Simulation summary

Compound & Symmetry & Case & Method & Volume [Å³/atom] \\
\hline
HfAuAl & F-43m & - & r2SCAN & 20.2 \\
SnGe3S4 & Pm & -1% uniaxial strain along [100] & PET-OMAD-S (machine-learned potential) & 20.7 \\
Li₂CdSn & P-6m2 & - & PBEsol & 20.5 \\
GeSi2O6 & C2 & - & PET-OMAD-S (machine-learned potential) & 13.1 \\
LiNaClBr & R3m & - & PBE+D3 & 21.3 \\
Sn₂Ge₂SSe₃ & Pm & - & r2SCAN+rVV10 & 24.8 \\
Pb₂SSe & P3m1 & - & PBEsol & 33.3 \\
NiInSn & Cm & - & LDA & 18.7 \\